Computed values

Ag3BaGa4PdSr (I212121, orthorhombic) by r²SCAN+SOC (remark: doubtful: it includes the strain energy of another functional's geometry) -> formation energy referenced to the P-4m2 phases of Ba2PdAg3Ga4 and Sr2PdAg3Ga4 -1.213 meV/atom
Ag6BaGa8Pd2Sr3 (Fmm2, orthorhombic) by r2SCAN (remark: doubtful: the cell and its end members may not have kept one structure) -> formation energy referenced to the P-4m2 phases of Ba2PdAg3Ga4 and Sr2PdAg3Ga4 0.063 meV/atom